Simulation summary

amorphous SiO2 with 4.1 × 10¹⁴ F atoms/cm², etch step (*O)SiF3 + HF(g) → *OH + SiF4(g) (HF breaking the last Si-O back bond; once the site has reacted with 1 HF), initial d(Si-F) = 1.56, 1.57, 1.57 Å and d(Si-O) = 1.61 Å at the reacting Si, 1.61 Å bond broken, cell area 1.45 nm²
functional: HSE06-D3(BJ)//r²SCAN+rVV10 with a ωB97M-V cluster correction
remark: r2SCAN+rVV10 missed its lab check on barriers; one patch of a glass that a learned potential made; one site of one small amorphous model; the surface is metastable, as it has a lower form
forward barrier from the adsorbed state: 1.12 eV
saddle-point energy relative to the separated-reactant asymptote: 0.89 eV
reverse activation barrier with respect to the adsorbed final state: 1.33 eV

H-terminated Si0.5Ge0.5(100)-(2×1) with one H per dimer atom, etch step (*Ge)2(*GeH)Si(OH) + H2O(g) → (*Ge)2Si(OH)2 + *GeH2 (H2O breaking the Si-Ge dimer bond), at the Si atom initially bonded to one O (1.66 Å) and three Ge (2.39, 2.39, 2.46 Å), 2.46 Å bond cleaved, 1.22 nm² surface cell
functional: HSE06-D3(BJ)//r²SCAN+rVV10 with a ωB97M-V cluster correction
remark: r2SCAN+rVV10 missed its lab check on barriers; one random arrangement of the alloy
forward barrier from the adsorbed state: 1.21 eV
saddle-point energy relative to the separated-reactant asymptote: 0.78 eV
activation energy of the reverse reaction: 1.82 eV

bare (110) face of molybdenum, reaction C4H11OSi* + H2 → SiMe3(OMe) + H* at a full inhibitor layer of methoxytrimethylsilane (bound by SiMe3(OMe) → SiC4H11O* + ½ H2; 2.6 per nm²), lateral cell area: 1.54 nm²
functional: rev-vdW-DF2//r²SCAN+rVV10
remark: r2SCAN+rVV10 missed its lab check on layers' densities and losses; a barrierless path may exist; a higher saddle may lie on the way; a lower path may exist; the adsorbed molecule has a nearly broken bond; the saddle covers only part of the step
activation energy E_a referenced to the adsorbed state: 0.56 eV

H/Si(001)-(2×1) with rebonded SB-type steps, reaction GeH4(g) + H* → GeH3* + H2(g) (exchange with a surface group; the molecule's Ge atom gives one of its own H atoms to the leaving group, and takes the surface's) at a surface Si atom that is rebonded to a step, 4.73 nm² slab cell
functional: ωB97M-V//r²SCAN+rVV10
remark: not checked against measurements
E_a (relative to the adsorbed state): 2.19 eV
ΔE_TS with reactants at infinite separation as reference: 1.91 eV
E_b,rev referenced to the adsorbed products: 2.16 eV
maximum uphill energy along the full pathway through desorption, from any state to any later one: 2.19 eV